DFT results

When magnesium-doped Hf0.5Zr0.5O2 in the polar Pca2_1 phase, Mg on 3.12% of cation sites with compensating V_O on 1.56% of O sites (clamped to the polar phase's (001) plane at -3% biaxial strain, in its own lowest orientation, one quasi-random Zr16Hf15MgO63 cell) is calculated with PBEsol (remark: not checked against measurements), the shortest pseudocubic lattice parameter is 4.882 Å, the b_pc (a_pc ≤ b_pc ≤ c_pc) is 5.077 Å and the maximum pseudocubic lattice parameter is 5.295 Å. We ran harmonic transition-state theory on rev-vdW-DF2 on SiCl3F_ads → SiCl3_ads + F_ads on silicon-terminated tetragonal MoSi2(112) (remark: this method missed its lab check on barriers) and found that its base-10 logarithm of the forward reaction rate constant in s⁻¹ at 200 °C is 1.1, its base-10 logarithm of the forward reaction rate constant in s⁻¹ at 300 °C is 3.1, its base-10 logarithm of the forward reaction rate constant in s⁻¹ at 400 °C is 4.4, its log10 of the reverse reaction rate per site in s⁻¹ at unit coverages and 300 °C is -7.4 and its log10 of the reaction probability per gas-surface collision at 300 °C is -10.0.